## W_2 on α-cristobalite SiO2(101) with 4.9 F/nm²
r2SCAN+rVV10 results
remark: this method missed its lab check; reactions weren't searched for, so a lower one may exist
relative energy of the surface-bond-cleaving geometry versus the lowest-lying intact geometry: -0.76 eV

## a 4-atom W cluster on Si(111), with one CH3 on each top Si atom
r2SCAN+rVV10 results
remark: this method missed its lab check; reactions weren't searched for, so a lower one may exist
relative energy of the surface-bond-cleaving geometry versus the lowest-lying intact geometry: -4.34 eV